DFT results

r2SCAN+rVV10+SOC gives ZrHfSe2Te2 (P2/m) (+3% uniaxial strain along [100], other dimensions held) an energy difference ΔE with respect to the unstrained lattice of 2.343 meV per atom and a uniaxial stress (tension positive) of 0.811 GPa.

PBEsol predicts that monoclinic cesium diuranate (C2/m, monoclinic) (+2.25% biaxial strain in the (001) plane, other dimensions held) has an energy difference ΔE with respect to the unstrained lattice of 12.48 meV per atom and an average in-plane normal stress (+ tensile, − compressive) of 4.274 GPa.

MACE-MPA-0 (machine-learned potential) gives orthorhombic Zn6Te5S (I222, orthorhombic) an arithmetic mean of the Voigt and Reuss shear moduli of 24.97 GPa, a Young's modulus E in the Hill approximation of 64.83 GPa, an isotropic Poisson ratio (VRH) of 0.298, a longitudinal wave velocity of the polycrystalline aggregate of 3.850 km s⁻¹, a polycrystalline transverse sound velocity of 2.065 km s⁻¹ and a Debye temperature derived from elastic moduli of 234.5 K.

HSE06 gives In2Ga2AlSb5 (C2221) (+1% biaxial strain in the (001) plane) a calculated band gap of 0.60 eV.

PET-MAD-S 1.6+D3(BJ) (machine-learned potential) predicts that monoclinic C8H2F4O4 (C2/m, monoclinic) (at 4.5 GPa) has a V/N of 9.7 Å³ per atom.

r2SCAN gives monoclinic Mg2Cu4SiGeS6Se2 (Cm, monoclinic) (at 5 GPa) a calculated band gap of 1.42 eV.

HSEsol predicts that tetragonal Rb2SI4 (I4/mmm, tetragonal) has a calculated band gap of 2.39 eV.

PBEsol predicts that cubic cesium thallium trichloride (Pm-3m, cubic) has a density of electronic states g(E) within roughly 0.2 eV on either side of the Fermi level of 0.199 states/eV per atom.

PBEsol gives rhombohedral Y2MnCo3 (R-3m, rhombohedral) a ρ_calc of 7.691 g cm⁻³, an average nearest-neighbour interatomic distance of 2.580 Å, a length of lattice vector a of 5.110 Å, a cell length c of 11.73 Å and an average of the 6 shortest interatomic distances from the Mn site of 2.449 Å.

PET-OMat-S (machine-learned potential) predicts that Sc4CoCu2Ga (R-3m) (remark: without LO-TO splitting) has a highest optical phonon frequency at Γ of 246 cm-1.

HSE06 predicts that FrCs3H4O4 (Cm) has a configurational energy relative to the ordered P1 structure containing 50% unlike pairs of -0.149 meV per atom.

r2SCAN predicts that Co2Sn (P63/mmc) (on the lattice of Co2Ge) has a density of electronic states g(E) within roughly 0.2 eV on either side of the Fermi level of 0.908 states/eV per atom, a spin polarisation near the Fermi level of -51.72 % and a maximum local spin moment of 0.943 μ_B.

evGW0@r2SCAN gives scheelite yttrium niobate a calculated E_g (direct) of 6.313 eV. Experiment gives YNbO4 (C2/c) an optical gap of 4.4 eV (luminescence excitation spectrum).

PET-OMat-S (machine-learned potential) gives ScVIr6 (P4/mmm) a bulk modulus of 264 GPa.

HSE06 gives cubic Sr3IrO6 (Fm-3m, cubic) a calculated band gap of 1.47 eV.

PBEsol gives orthorhombic Cd2STe (Pmc2_1, orthorhombic) a bulk modulus of 50 GPa.